Computed values

amorphous In-Zn mixed oxide with a molar In-to-Zn ratio of 5:1, In atom (bonded to 5 O; to 6 O without the defect; 1.88 Å from the defect) at an O vacancy (charge 0; the missing O was bonded to 3 In; nearest metals In at 1.8 Å, In at 1.9 Å, In at 2.2 Å, Zn at 3.4 Å and Zn at 3.5 Å) / r2SCAN meta-GGA (remark: not checked against measurements; a learned potential made the glass; it may ionize in a larger cell; includes a lasting rearrangement of the glass; with the core hole its sign may differ) / initial-state In 1s binding energy relative to the average for indium in the defect-free film: 0.00 eV / In 1s binding energy shift in the initial-state approximation, relative to the same atom without the defect: 0.64 eV
amorphous In-Ga-Zn oxide (In:Ga:Zn = 10:1:1), In atom (bonded to 6 O; 3.48 Å from the defect) at an O vacancy holding one H (charge +1; as H on metal; the missing O was bonded to 2 Ga and 1 Zn; nearest metals Ga at 1.8 Å, Zn at 1.9 Å, Ga at 2.8 Å, Ga at 3.2 Å and In at 3.5 Å) / r2SCAN meta-GGA (remark: not checked against measurements; a learned potential made the glass; without the cell's charged background, about 0.2 eV higher per unit of positive charge; with the core hole its sign may differ) / initial-state In 1s binding energy relative to the average for indium in the defect-free film: 0.09 eV / In 1s binding energy shift in the initial-state approximation, relative to the same atom without the defect: -0.03 eV
amorphous multicomponent oxide with In, Ga and Zn cations in a mole ratio of 3:2:1, In atom (bonded to 5 O and 1 H; to 6 O without the defect; 2.15 Å from the defect) at an O vacancy holding one H (charge +1; as H on metal; the missing O was bonded to 4 In; nearest metals In at 2.0 Å, In at 2.2 Å, In at 2.2 Å, In at 2.3 Å and Ga at 3.3 Å) / r2SCAN meta-GGA (remark: not checked against measurements; a learned potential made the glass; without the cell's charged background, about 0.2 eV higher per unit of positive charge; with the core hole its sign may differ) / initial-state In 1s binding energy relative to the average for indium in the defect-free film: 0.42 eV / In 1s binding energy shift in the initial-state approximation, relative to the same atom without the defect: 0.41 eV